Computed values

Within HSE06, a neutral carbon monovacancy (V_C) (site 3 of 4) in Hf6NbC4N3 (Cm, no. 8) (supercell of 42 atoms) is found to have a mean density of states in a window of roughly ±0.4 eV centred on E_F of 0.192 states/eV per atom.
The (11-20) surface of Cd2Zn3S2Te3 (R3m) (8.4 Å film) was studied in r2SCAN, where its electron affinity equals 3.7 eV.
SrCa5Sn10 (Amm2, no. 38) was studied in PBEsol, where its K_0 equals 40 GPa.
Y10Ga3Bi3 (P-62m) was studied in r2SCAN, where its cell parameter a equals 8.836 Å and its unit cell dimension c equals 6.586 Å.
HfTiN2 (P63/mmc, no. 194) was studied in PBEsol, where its average volume per atom equals 10 Å³ per atom.
The (001) surface plane of Ti2TaSi6 (C222, no. 21) (6.5 Å thin film) was studied in PBEsol+DMFT, where its largest screened d-shell local moment in the paramagnetic phase equals 0.255 Bohr magnetons, its largest instantaneous d-electron local moment equals 1.658 Bohr magnetons and its mass enhancement factor equals 1.125.
The (110) surface of Ag8In3 (C2/m) (3.7 Å film) was studied in r2SCAN, where its mean density of states in a window of roughly ±0.2 eV centred on E_F equals 0.407 states/eV per atom.
Within HSE06, an aluminum substitutional on cadmium (Al_Cd) in Rb2MgCdF6 (P4/mmm, no. 123) (1 out of 4) is found to have a computed largest spacing between adjacent energy levels near the Fermi level of 6.384 eV and a computed electronic gap between occupied and empty levels of 0.000 eV.
Within rVV10, Na2PdCl6 (R-3) is found to have an average volume per atom of 23 Å³ per atom.
Within r²SCAN+D3(BJ), a two-dimensional structure of Nb2WS6 (C2/m, no. 12) (1L) is found to have a cleavage energy of 0.5 J/m^2.
A neutral calcium monovacancy (V_Ca) in CaY2Pd (P4/mmm, no. 123) (supercell of 32 atoms) was studied in PBEsol, where its mean density of states in a window of roughly ±0.4 eV centred on E_F equals 1.121 states/eV per atom.
Y3MnAl3Si2 (P-62m, no. 189) was studied in PBEsol (remark: not the ground state), where its transverse sound velocity v_t of the polycrystalline aggregate equals 4.053 km s⁻¹ and its Debye temperature from elastic wave velocities equals 501.8 K.
Within r2SCAN, a neutral aluminum monovacancy (v_Al) in V2AlN (P63/mmc, no. 194) (supercell of 32 atoms) is found to have a mean density of states in a window of roughly ±0.4 eV centred on E_F of 0.662 states/eV per atom.
Neutral interstitial oxygen (O_i) in calcium metatantalate (C2/m, no. 12) (36-atom cell, chemical potentials of the pure elements) was studied in PBEsol, where its ΔE_f equals 0.7 eV.
Mg2Sn3GeO6 (Cm, no. 8) was studied in PBEsol, where its average volume per atom equals 16 Å³ per atom.
The (11-20) surface plane of BaIrAlO6 (P312, no. 149) (5.1 Å thin film) was studied in r²SCAN+D3(BJ), where its electron affinity equals 5.0 eV.
Within SevenNet-0+D3(BJ) (machine-learned potential), a neutral calcium monovacancy (V_Ca) in a sheet of CaO4Cl2 (28-atom cell, chemical potentials of the pure elements) is found to have a ΔE_f of 7.2 eV.
The (001) surface plane of Ti2NbIn (Cmcm, no. 63) (7.1 Å thin film) was studied in HSE06, where its work function φ equals 4.3 eV.
Within PBEsol, the (100) surface plane of CdZn4SeTe4 (Imm2, no. 44) (6.4 Å thin film) is found to have an electron affinity of 3.7 eV.
The (11-20) surface plane of Pd2Ga2Al (P-3m1, no. 164) (8.4 Å thin film) was studied in PBEsol, where its work function φ equals 4.7 eV.
Within r2SCAN, the (010) surface plane of YRuSi (Pnma, no. 62) (8.6 Å thin film) is found to have a mean NN distance of 2.551 Å, an extent of the slab's atomic coordinates along the surface normal of 6.611 Å and a shortest interatomic contact of 2.394 Å.
AgC2N2H4S (P-1, no. 2) was studied in HSE06, where its cell parameter a equals 6.116 Å, its cell length b equals 6.628 Å and its unit cell dimension c equals 7.440 Å.
CaAg3Ga3 (P21/m, no. 11) was studied in HSE06, where its mean density of states in a window of roughly ±0.4 eV centred on E_F equals 0.310 states/eV per atom.
A sulfur substitutional on selenium (S_Se) (site 1 of 8) in a sheet of Hf3Ti2Se8Te2 (1 out of 16) was studied in HSE06, where its computed electronic gap between occupied and empty levels equals 0.142 eV.